Calculated properties

* Nb4Ni5Sn5 (No. 82): r2SCAN meta-GGA ΔE_f -0.3 eV per atom
* Mg4ZnSe5 (R3m): DD-RSH-CAM with spin-orbit coupling theoretical band gap 3.8 eV
* CdO6Pb2Te (No. 15): r2SCAN with the gap of HSE06, with independent particles k (film, λ = 633 nm) 0.00, optical constant n of the film at a wavelength of 633 nm 2.29
* Cr8Tc (I4/mmm): r2SCAN meta-GGA ΔE_f 0.0 eV per atom